Computed values

compound & space group & case & theory & result & experimental value \\
\hline
monoclinic Au$_{3}$Mo$_{7}$PdV & P2/m, #10 & - & r2SCAN meta-GGA & net magnetic moment 0.00 μB/atom & - \\
triclinic Ni$_{3}$O$_{20}$Ta$_{7}$ & P-1, #2 & - & r2SCAN meta-GGA & volume 11.2 Å³/atom & - \\
ZrBe2 & P6/mmm & - & r2SCAN+rVV10 & density 4.45 g/cm³; cohesive energy 4.77 eV/atom; states at Fermi level 0.557 per eV per atom & density 4.429 g/cm³ (X-ray density) \\
monoclinic Pd$_{3}$Te$_{2}$ & P2$_{1}$/m, #11 & (001) surface & r2SCAN meta-GGA & adsorption energy of H by r2SCAN 0.02 eV; adsorption energy of CO by r2SCAN -0.88 eV; adsorption energy of H less that of CO by r2SCAN 0.89 eV & - \\